DFT results

GeSi5N8 in Pm, #6, neutral Ge on the Si site (site 5 of 5), 28-atom cell, from the pure elements by DFT (PBE) -> formation energy 2.67 eV
Pb2SSe in R-3m, (11-20) surface, 6.4 Å film by DFT (PBEsol) -> surface energy 0.61 J/m²
Sr4PtAu3As4 in P63/mmc, neutral Sr interstitial, 24-atom cell, from the pure elements by DFT (LDA) (remark: doubtful: it includes the strain energy of another functional's geometry) -> formation energy 1.39 eV
CoPdAs(010) in Pnma, #62, 3.7 Å film by DFT (PBEsol) (remark: doubtful: it includes the strain energy of another functional's geometry) -> surface energy 1.64 J/m²
WMoTe4 in Pm, #6, neutral vacancy on the W sublattice (site 1 of 2), 24-atom cell, from the pure elements by PET-OMAD-S (machine-learned potential) (remark: doubtful: it includes the strain energy of another functional's geometry) -> formation energy 1.46 eV
Al3GaO6 in Cm, #8, neutral vacancy on the Al sublattice (site 1 of 3), 30-atom cell by DFT (PBEsol) -> net spin moment of the cell 3 μB, largest spin moment on one atom 0.469 μB
TaMo2 in Fmmm, (100) surface, 7.9 Å film by DFT (r2SCAN) -> surface energy 3.52 J/m²
lead selenide in Cmcm, #63, atomically thin sheet, 2 layers by DFT (PBEsol) -> ionization energy 4.50 eV
BeZn4Se5 in I-4m2, #119 by DFT (PBE) -> electron effective mass 0.12 electron masses
GST124 in R3m, #160, atomically thin sheet, 1 layer by DFT (LDA) (remark: doubtful) -> electron affinity 5.21 eV
L12 Ag3Au in Pm-3m, #221 by PET-OMAD-S (machine-learned potential) -> volume 16.6 Å³ per atom
YLuTa2O8 in P2, #3 by MACE-MPA-0 (machine-learned potential) -> highest zone-centre vibration of the computed cell 783.4 cm⁻¹, energy of mixing from YTaO4 and LuTaO4 in the P2/c structure 5.540 meV/atom
Li3CrO4 in Pmn21, neutral Li-on-Cr antisite, 32-atom cell, from the pure elements by DFT (r2SCAN) (remark: doubtful: it includes the strain energy of another functional's geometry) -> formation energy 6.42 eV
HfZrTi2O8 in P2, #3, neutral Hf on the Ti site (site 1 of 2), 24-atom cell by DFT (r2SCAN) -> mean outward shift of the defect site's first shell of neighbours 0.073 Å, largest shift of a host atom 0.136 Å
KInS2 in R-3m, #166, neutral O interstitial, 28-atom cell by DFT (r2SCAN) -> largest shift of a host atom 0.237 Å
NbW3S4Se4 in Pm, #6, neutral vacancy on the Se sublattice (site 1 of 4), 24-atom cell by PBE+D3(BJ) -> mean outward shift of the defect site's first shell of neighbours -0.068 Å, largest shift of a host atom 0.104 Å
GeSi2N4(010) in P21/m, #11, 6.0 Å film by DFT (LDA) -> theoretical smallest direct gap 1.478 eV
cupric oxide, (101)-cut slab, about 8 Å thick, with Se for the outermost O by AM05 -> density of states within about 0.2 eV of the Fermi level 0.503 states/eV per atom, spin polarisation near the Fermi level 3.89 %, largest spin moment on one atom 0.219 μB
copper(I) sulfate in Fddd, #70, atomically thin sheet, 3 layers by PBE0+D3(BJ)-ATM -> theoretical band gap 3.97 eV
tetragonal germanium disulfide(110) in I-42d, #122, 9.8 Å film by hybrid DFT (HSE06) -> theoretical band gap 3.09 eV; vs measured: bulk GeS2 (phase not stated): band gap = 3.4 eV
KFe2As2 in I4/mmm, (101) surface, 7.2 Å film by DFT (PBE) -> magnetic moment 0.65 μB per atom
GeSiO4 in C2, #5 by MACE-MPA-0 (machine-learned potential) -> volume 16.5 Å³ per atom
TaWS2Te2 in Cm, #8 by vdW-DF-cx -> formation energy -0.61 eV per atom
SrAg5 in P6/mmm, #191 by DFT (PBE) -> theoretical band gap 0.00 eV
Ni2GeSi in P21, #4 by PET-OMat-S (machine-learned potential) (remark: without LO-TO splitting) -> highest zone-center phonon 356 cm⁻¹
Ag3Zn3Ga2 in Amm2, #38 by PW91 -> density of states within about 0.4 eV of the Fermi level 0.267 states/eV per atom
CSi3(11-20) in P3m1, #156, 6.7 Å film by Tersoff (force field) -> surface energy 0.91 J/m²
Zr2BC in R-3m, (10-10) surface, 3.9 Å film by DFT (PBE) -> work function 3.51 eV
ZrTiP2Cl2, Bi on the Ti site in a sheet, 1 in 6 by DFT (PBEsol) (remark: doubtful) -> theoretical widest gap near the Fermi level 0.532 eV
NbNiSi(101) in P42/mmc, #131, 6.6 Å film by DFT (PBE) -> surface energy 1.61 J/m²
Bi3SbSeSTe4, neutral Sb on the Bi site (next to 1 Se and 5 Te) in a sheet, 20-atom cell by hybrid DFT (HSE06) (remark: doubtful) -> electron affinity 4.25 eV
Ge2BiSbTe5 in Cm, (010) surface, 12.1 Å film by HSE06@PBE -> theoretical band gap 1.02 eV